Calculated properties

With DFT (PBEsol), we obtain for Pb2SeSrTe2 (space group #71) a m_h* (harmonic average over directions) of 0.181 m0, a Hill shear modulus of 23.24 GPa, a VRH-averaged elastic modulus E of 59.36 GPa, an ω_max(Γ) of the simulation cell of 131.8 1/cm, an energy of mixing ΔE_mix (reference states: SrPb2Te3 and SrPb2Se3, both in space group Immm) of 13.07 meV/atom and an isotropic Poisson ratio (VRH) of 0.277.

With DFT (r2SCAN), we obtain for substitutional zinc on the gold site (Zn_Au) in AuKPRb (space group #11) (site fraction 1/8) a length of lattice vector a of 6.141 Å, a unit cell dimension b of 6.124 Å, a c-axis length of 6.496 Å, an average distance from the impurity site to the 2 nearest atoms of 2.280 Å and a per-atom volume change ΔV/V_0 of -1.362 %.

With PBEsol+DMFT, we obtain for Fe5Ga3 (space group Cmmm) a maximum PM-phase persistent d-shell moment of 1.714 Bohr magnetons and a maximum equal-time d-shell moment of 2.288 Bohr magnetons.

With hybrid DFT (HSE06), we obtain for orthorhombic CaO3Ti (space group #62) a computed widest gap in the density of states around E_F of 3.941 eV and a computed energy gap between occupied and unoccupied states of 3.941 eV. As measured, it has a band gap of 3.49 eV (perovskite, commercial sample).